Simulation summary

With r²SCAN, we obtain for Ru at the Σ9 symmetric tilt GB in bcc W with boundary plane (114) and tilt axis [1-10] (taking the place of tungsten atoms, 2.35 solute atoms per square nanometre) a shortest Ru–W interatomic distance of 2.51 Å, a Bader charge on the ruthenium solute of -1.03 e and an increase in normal expansion over the pure, solute-free grain boundary of -0.09 Å.